Calculated properties

revTPSS predicts that SrNiSeO6 [P312] has a hole effective mass (harmonic mean over directions) of 2.778 m_e. r²SCAN gives double perovskite Ca3WO6 ([100] axis strained uniaxially by -1.2%) (remark: doubtful) a hole effective mass (harmonic mean over directions) of 4.137 m_e.